First-principles data

| crystal | case | method | remark | result |
|---|---|---|---|---|
| clean TiN(100) | reaction CH3O3S* + H2 → MeSO3H + H* at a full inhibitor layer of methanesulfonic acid (bound by MeSO3H → CH3SO3* + ½ H2; 5.6 per nm²), 10 Pa gas pressure, 1.78 nm² cell | transition-state theory on optB88-vdW//r²SCAN+rVV10 | r2SCAN+rVV10 missed its lab check on layers' densities and losses | activation energy for reaction out of the adsorbed state from the Arrhenius equation at 250 °C 2.66 eV; log10 of the rate constant from the adsorbed state in s⁻¹ at 250 °C -15.3; log10 of the back-reaction rate constant in s⁻¹ at 250 °C 9.4; E_A (Arrhenius) for volatile product desorption at 250 °C 1.10 eV; base-10 logarithm of the product desorption rate constant in s⁻¹ at 250 °C 9.3; log10 γ (γ = reaction probability per collision) at 250 °C -28.3 |
| bare Cu(111) | reaction [C6H5N]H* + HfCp(OMe)3 → [C6H5N]Hf(C5H5)(OMe)2* + MeOH (HfCp(OMe)3 = (cyclopentadienyl)trimethoxohafnium) at a full inhibitor layer of aniline (bound by aniline → C6H6N* + ½ H2; 5.4 per nm²), less one molecule per cell,, 1.48 nm² cell, gas at 10 Pa | transition-state theory on rev-vdW-DF2//r²SCAN+rVV10 | not checked against measurements; with estimated vibrations | log10(net TOF / s⁻¹) at 150 °C, without competing reactions -32.1; log10(net TOF / s⁻¹) at 250 °C, without competing reactions -26.5; log10(net TOF / s⁻¹) at 350 °C, without competing reactions -22.8 |
| amorphous HfO2 surface with an OH density of 6.7 nm⁻² | reaction O-H* + HfCp(NMe2)3 → O-Hf(C5H5)(NMe2)2* + HNMe2 (HfCp(NMe2)3 = (cyclopentadienyl)tris(dimethylamido)hafnium) at a full inhibitor layer of octylphosphonic acid (bound by OctPO3H2 + OH* → PC8H17O3* + H* + H2O; 5.0 per nm²), 10 Pa gas pressure, 1.19 nm² cell | transition-state theory on r²SCAN+rVV10 | not checked against measurements; a structure isn't fully relaxed; from a constrained structure, not a true saddle; one patch of a glass that a learned potential made; the reference layer relaxed to a lower form; with estimated vibrations | log10 of the frequency factor for reaction of the adsorbed molecule in s⁻¹ at 250 °C 8.1; log10 of the rate constant from the adsorbed state in s⁻¹ at 250 °C -161.2 |
| amorphous SiO2 with 4.1 OH per nm² | HfCl4 adsorbed on a full inhibitor layer of (dimethylamino)dimethyl(octyl)silane (bound by SiMe2(nOct)(NMe2) + H* → SiC10H23* + C2H7N; 2.8 per nm²), 1.45 nm² cell | transition-state theory on HSE06-D3(BJ)//r²SCAN+rVV10 | not checked against measurements; one patch of a glass that a learned potential made; the slab has a lower form; with estimated vibrations | k_B T² d ln k_des/dT for molecular desorption at 250 °C 0.67 eV; log10 of the rate constant for non-dissociative desorption in s⁻¹ at 150 °C 8.5; log10 of the rate constant for non-dissociative desorption in s⁻¹ at 250 °C 10.0; log10 of the rate constant for non-dissociative desorption in s⁻¹ at 350 °C 11.1 |
| amorphous MoO3 with an OH density of 4.1 nm⁻², as a model of native Mo oxide | HfCl4 adsorbed on a full inhibitor layer of pyridine (bound by pyridine → C5H4N* + H*; 2.0 per nm²), less one molecule per cell,, 10 Pa gas pressure, 1.46 nm² cell | transition-state theory on rev-vdW-DF2//r²SCAN+rVV10 | not checked against measurements; a better pose may have been missed; one patch of a glass that a learned potential made; with estimated vibrations | log10 θ_mol,eq (fractional, non-reactive) at 250 °C -0.1 |
| clean (0001) surface of ruthenium | tricarbonyl(trimethylenemethane)ruthenium adsorbed on a full inhibitor layer of acetone (bound by acetone → C3H5O* + ½ H2; 4.4 per nm²), less one molecule per cell,, simulation cell cross-section 1.57 nm² | optB88-vdW//r²SCAN+rVV10 | not checked against measurements; it binds more strongly between the inhibitors | molecular adsorption energy (negative if bound) -0.95 eV |
| clean (110) surface of tungsten | reaction AlMe2(OiPr) → AlC4H10O* + CH3* (AlMe2(OiPr) = isopropoxodimethylaluminium) at a full inhibitor layer of aniline (bound by aniline → C6H6N* + ½ H2; 2.7 per nm²), simulation cell cross-section 1.48 nm² | rev-vdW-DF2//r²SCAN+rVV10 | not checked against measurements; an unconfirmed saddle; the inhibitors move aside, over an unknown barrier; the top may be a constrained point on the way into the layer | apparent activation energy relative to the separated reactants 0.06 eV; activation barrier from the adsorbed state 1.13 eV; transition-state destabilization by the inhibitor (positive if raised), inhibited minus uninhibited surface at their respective best sites 2.62 eV |
| GaN(0001), with OH on three in four of the top Ga atoms and H2O on the rest | reaction O-H* + RuO4 → O-RuO3(OH)*, 1.05 nm² cell | r²SCAN+rVV10 | other bonds change too; the polar slab has an unscreened field; the slab has a lower form | q_Bader of the reacting Ru atom at the transition state 2.47 e |